Computed values

Formula & Symmetry & Theory & Remark & Direction-averaged hole mass mh (harmonic mean) [m0] \\
\hline
AsBr2Cl4K2Na & I4/mmm & r2SCAN+rVV10 & doubtful & 2.376 \\